Simulation summary

amorphous 5:1:3 indium-gallium-zinc oxide, O atom (bonded to 3 In and 1 Zn; 3.82 Å from the defect) at an O vacancy holding one H (charge +1; as H on metal; the missing O was bonded to 2 In, 1 Ga and 1 Zn; nearest metals Ga at 2.0 Å, In at 2.3 Å, In at 2.5 Å, Zn at 2.5 Å and In at 3.4 Å) | r²SCAN (remark: such values missed their lab check; a learned potential made the glass) | ¹⁷O QCC (C_Q): 3.74 MHz | ηQ: 0.38
α-cristobalite SiO2(101) with 4.9 single silanols per nm², reaction Hf-O-H* + HfCl4 → Hf-O-HfCl3* + HCl (next cycle's ligand exchange; following O-H* + HfCl4 → O-HfCl3* + HCl and then O-HfCl3* + H2O → O-HfCl2(OH)* + HCl and then O-HfCl2(OH)* + H2O → O-HfCl(OH)2* + HCl and then O-HfCl(OH)2* + H2O → O-Hf(OH)3* + HCl; the grafted Hf is bonded to one O and one OH of the surface), 1.63 nm² cell | transition-state theory on r2SCAN+rVV10 (remark: this method missed its lab check on barriers; a lower path may exist) | log10 of the rate constant in s⁻¹ from the adsorbed state at 100 °C: -2.6 | log10 of the rate constant in s⁻¹ from the adsorbed state at 200 °C: 0.8 | log10 of the rate constant in s⁻¹ from the adsorbed state at 300 °C: 3.0 | log10 of the rate constant in s⁻¹ from the adsorbed state at 400 °C: 4.5
Al2SiO5 glass, reaction Si-O + H2O → Si-OH + H-O of one molecule with one Si-O bond, typical-bond average, N = 3 | r2SCAN on r2SCAN+rVV10 geometries (remark: barely checked against measurements; a learned potential made the glass; probably about 0.2 eV too low, to judge by coupled cluster on molecules; the search is unsure in glasses with a metal; at some sites the attacked bond doesn't fully break; at some sites a higher saddle may lie on the way) | TS energy (relative to the isolated molecule and bare glass): 1.57 eV
In/Ta-codoped Hf0.5Zr0.5O2 in the antipolar Pbca phase, 6.25 cation% In and 6.25 cation% Ta, stress-free, Hf14Zr14In2Ta2O64 SQS supercell, one configuration | r²SCAN (remark: not checked against measurements) | shortest lattice parameter of the pseudocubic cell: 5.021 Å | intermediate pseudocubic lattice parameter: 5.079 Å | longest pseudocubic lattice parameter: 5.243 Å
amorphous 10:1:1 indium-gallium-zinc oxide, O atom (bonded to 3 In; to 3 In and 1 Zn without the defect; 2.75 Å from the defect) at an O vacancy (charge 0; the missing O was bonded to 3 In; nearest metals In at 1.8 Å, In at 2.3 Å, In at 2.3 Å, In at 3.1 Å and In at 3.6 Å) | LAK on r2SCAN geometries (remark: such values missed their lab check; a learned potential made the glass; it may ionize in a larger cell) | ¹⁷O QCC (C_Q): 3.01 MHz
Al + Ar system (two neutral atoms in free space), lowest state found, a positive value means Ar is the positive end of the dipole | scalar-relativistic r2SCAN | electric dipole moment μ(r = 1.5 Å): 5.30 D | electric dipole moment μ(r = 1.6 Å): 5.14 D | electric dipole moment μ(r = 1.8 Å): 4.63 D | electric dipole moment μ(r = 2 Å): 3.93 D | electric dipole moment μ(r = 2.2 Å): 3.16 D | electric dipole moment μ(r = 2.4 Å): 2.43 D
gas-phase oxidative addition Ir(C2H4)(acac) + NH3 → IrH(C2H4)(acac)(NH2), acac: acetylacetonate | ωB97X-D3(BJ) | N–H distance in the product (broken bond): 2.99 Å | N-H Mayer BO (cleaved bond, product): 0.04 | interatomic distance R(Ir-N) of the newly created bond in the product: 1.92 Å | MBO(Ir–N) for the new bond in the product: 1.11 | interatomic distance R(Ir-H) of the newly created bond in the product: 1.54 Å | MBO(Ir–H) for the new bond in the product: 0.95
4H-SiC (space group P63mc), C on Si's site next to Cl on C's site, 4H polytype, charge +1, on the C site with 4 Si at 1.88 to 1.90 Å and the Si site with 4 C at 1.88 to 1.89 Å, atom: Si with 3 C at 1.82 Å and 1 Cl at 2.24 Å, 2.2 Å from the defect | r²SCAN | net Bader charge on Si in the ground state: 2.71 e | change in Si Bader charge relative to the perfect crystal: -0.02 e
tetragonal Al-Ti compound Al3Ti (space group I4/mmm, tetragonal), randomly distributed Al vacancies, D0_22 phase, defects on 8% of Al sites, or 6.2 per 100 total sites | GGA-PBEsol | closest Ti···Ti contact: 3.59 Å | minimum Ti–Al nearest-neighbor distance: 2.66 Å | closest Al···Al contact: 2.65 Å
clean Ru(0001), reaction Hf(NMe2)4 → Hf(NMe2)3* + NMe2* (Hf(NMe2)4 = tetrakis(dimethylamido)hafnium) at a full inhibitor layer of bis(dimethylamino)dimethylsilane (bound by SiMe2(NMe2)2 → SiC6H17N2* + ½ H2; 1.9 per nm²), 1.57 nm² slab cell, gas phase at 10 Pa | transition-state theory on r2SCAN+rVV10 (remark: not checked against measurements; from a constrained structure, not a true saddle; the final products' energy is unknown; the inhibitors move aside, over an unknown barrier; with estimated vibrations) | lg(r_net / s⁻¹) per site, competing pathways excluded, T = 150 °C: -27.3 | lg(r_net / s⁻¹) per site, competing pathways excluded, T = 250 °C: -23.4 | lg(r_net / s⁻¹) per site, competing pathways excluded, T = 350 °C: -20.7
threefold-coordinated N with a dangling bond (bonded to two Ga and one Al) near Si3N4/Al0.25Ga0.75N interfaces on polar Al0.25Ga0.75N faces, 1.0 Å into the Al0.25Ga0.75N from interface 2, the N face, (000-1), of Al0.25Ga0.75N against Si3N4, total charge 0, reaction: N• + H2 → N-H + H | r2SCAN+rVV10 (remark: one path at one site in one model; the bonds that change differ from those named; the released atom ends up bonded, not free; an end point may not be fully relaxed; the path dips below its start; the path dips below its end; not checked against measurements) | reaction energy ΔEr (EFS − EIS): -0.26 eV
In segregant at the N-terminated Cu(111)/TiN(111) coincidence interface, area per solute 0.66 nm², supercell with 4:3 surface cells, rotation angle 30°, in-plane strains in TiN of -2.4% and -2.4% | r²SCAN (remark: not checked against measurements; an idealized interface, with no sites tried inside the TiN) | free-surface segregation energy of a solute from a substitutional site in bulk Cu to the Cu fracture surface (negative if bound): -1.23 eV
bond-breaking step that turns adsorbed CH3N into adsorbed CH3 plus nitrogen adatom on Al/Ir-terminated IrAl(110) | RPBE//rev-vdW-DF2 | forward activation barrier from the adsorbed reactant: 1.99 eV
an isolated pair of neutral Ge and Bi atoms, lowest electronic state found, head-on collision, by centre-of-mass energy | scalar-relativistic PBE0 (remark: not checked against measurements; lacks spin-orbit coupling, which matters here) | r_min at 1 eV: 1.934 Å | r_min at 3 eV: 1.847 Å | r_min at 10 eV: 1.671 Å | r_min at 30 eV: 1.448 Å | r_min at 100 eV: 1.177 Å
Si(110) slab with H atoms on the remaining surface sites, band of the Si-H stretch of SiH3 bonded to Ge (2 modes per cell) at the reacting site after the step SiH4(g) → SiH3* + H* (at two bonded surface atoms (bare Ge and bare Ge)), supercell cross-section 1.3 nm² | r2SCAN+rVV10 (remark: not checked against measurements; this method's intensities are noisy on Si and Ge, and weak ones by twofold or more; the product may have lower forms) | infrared intensity I⊥ (per cell, field perpendicular to the surface plane): 34 km/mol
gas-phase dissociation AlMe(acac) → AlMe + acac, acac: acetylacetonato | ωB97M-V//ωB97X-D3(BJ) (remark: not checked against measurements) | bond dissociation energy (BDE) at 0 K: 3.86 eV